Computed values

We ran r2SCAN+rVV10 on ordered SrTe₀.₅S₀.₅ [P4/mmm] and found that its calculated E_gap is 2.3 eV.

We ran GW (G0W0 from r2SCAN) on As₂Rh [P2₁/c] (start: r²SCAN) and found that its calculated E_gap is 0.8 eV. In experiments on it, the optical gap is 1.15 eV (powder, 298 K, diffuse reflectance).

We ran DFT-HSE06 on cubic antiperovskite BiCa₃N and found that its calculated E_gap is 1.0 eV.

When Ga₄HgSb₄Te [Pmn2₁] is calculated with HSE06+D3, the calculated E_gap is 0.8 eV.

When Ca4SiN4 [P21/c] is calculated with DFT-r2SCAN, the calculated E_gap is 1.9 eV.

We ran r2SCANh on As₃Be₈BiGe₈P₁₂ [C2] and found that its calculated E_gap is 1.2 eV.

We ran G0W0 with spin-orbit coupling on BNbO₄ [I4̄] and found that its calculated E_gap is 7.4 eV.

We ran DFT-r2SCAN on O₈V₂W [Cm] and found that its calculated E_gap is 1.6 eV.

When Zr3GaC [Cmcm] is calculated with DFT-r2SCAN, the calculated E_gap is 0.0 eV.

When O₁₂ScY₇ [C2/c] is calculated with DFT-HSE06, the calculated E_gap is 5.6 eV.

When AlGeTe₃ [R3̄] is calculated with r2SCAN+rVV10, the calculated E_gap is 1.4 eV.

When K₂N₂Si [Ibam] is calculated with DFT-HSE06, the calculated E_gap is 3.2 eV.

We ran DFT-r2SCAN on C₃Sc₄ [I4̄3d] and found that its calculated E_gap is 0.6 eV.

We ran TASK on KLiO₃Ti [C2/c] and found that its calculated E_gap is 4.5 eV.

When Ca₂HSb [P4/nmm] is calculated with DFT-HSE06, the calculated E_gap is 1.0 eV.

When Ag2SnTe2Se [Cmc21] is calculated with DFT-HSE06, the calculated E_gap is 0.5 eV.